DFT results

## alpha-quartz germania (#152), magnesium dopant on a germanium site (MgGe), charge +2, spin 2, about C1 symmetry
r²SCAN on HSE06 geometries results
remark: a lower, rearranged state exists; the ground state is unsure
sum of Ge atomic spin populations: -0.05 electrons
sum of Mg atomic spin populations: -0.01 electrons
sum of O atomic spin populations: 4.06 electrons

## NbN (P-6m2), Ga on Nb's site
PBEsol on r²SCAN geometries results
remark: not checked against measurements
dissolution energy of Ga with elemental bulk Ga and Nb as reference states: 4.01 eV

## clean TiN(100), surface Ti atom (bonded to 5 N, and to O of the adsorbate; 0.1 Å below the adsorbate-free surface's top heavy atom; one of 3 alike) beside intact adsorbed Si(OEt)4, coverage 0.86 per nm²
r²SCAN ΔSCF on r²SCAN+rVV10 geometries results
remark: its lab check passed, but had no case like this; its calibration, in a metal, may not carry over
Ti 2p3/2 core-level binding energy relative to E_F (calibrated against one experimental peak): 454.89 eV

## amorphous In-Ga-Zn-O (In:Ga:Zn = 3:1:2), Ga atom (bonded to 4 O; 2.25 Å from the defect) at interstitial H (charge -1; as a hydroxyl; nearest metals Ga at 2.3 Å, In at 2.6 Å, In at 2.8 Å, In at 2.8 Å and Ga at 3.0 Å)
r²SCAN results
remark: such values missed their lab check; a learned potential made the glass; it may ionize in a larger cell; metals trap two of the electrons, and in HSE06 such forms are almost never as stable as charge +1
⁷¹Ga quadrupolar coupling constant C_Q: -16.5 MHz
quadrupolar asymmetry: 0.37

## SiO2 layer on the (111) surface of silicon, Si atom (bonded to 4 O at 1.61 to 1.63 Å; 3.4 Å from the defect's centre; 1.7 Å into the amorphous SiO2 from the interface) at interstitial H (charge -1; 2.4 Å into the amorphous SiO2 from the interface) in a stack
r²SCAN ΔSCF on HSE06 geometries results
remark: atoms' shifts narrowly missed their lab check; one small model of the interface; a bond of the stack has broken; the frozen core made Si's shifts 12% too large in test molecules
Si 2p core-level shift (CLS) referenced to the same atom in the defect-free cell: -0.30 eV

## corundum (aluminum oxide), beryllium dopant on an aluminum site (BeAl), charge 0, spin 1/2, about C1 symmetry, nucleus: Al with 6 O at 1.86 to 2.00 Å, 2.0 Å from the atom with the most spin
PBEsol on HSE06 geometries results
e²qQ/h of ²⁷Al: 2.92 MHz
Voronoi atomic spin population ρ: -0.004 electrons

## amorphous In-Ga-Zn oxide (In:Ga:Zn = 1:1:4), hydroxyl's H at interstitial H (charge -1; with two electrons trapped on metals)
LAK on r²SCAN geometries results
remark: such values missed their lab check, which had only other elements; a learned potential made the glass; most sites may ionize in a larger cell; some sites aren't minima in HSE06; some sites include a lasting rearrangement of the glass; most sites are probably less stable than at charge +1
unsigned quadrupolar coupling C_Q of the ²H nucleus, average of the 4 sites where its oxygen atom has bonds to 1 In and 2 Zn: 0.228 MHz
average of abs(C_Q) for hydrogen-2 over the 7 sites where the O it is bound to is bonded to 3 Zn: 0.221 MHz

## CH2CNH adsorbed on the Pt(111) surface
detailed balance with unit sticking on RPBE//rev-vdW-DF2 results
remark: the same calculation in rev-vdW-DF2 missed its lab check on binding energies
log10 of the rate constant for desorption in s⁻¹ at 200 °C: 9.9
log10 of the rate constant for desorption in s⁻¹ at 300 °C: 11.4
log10 of the rate constant for desorption in s⁻¹ at 400 °C: 12.4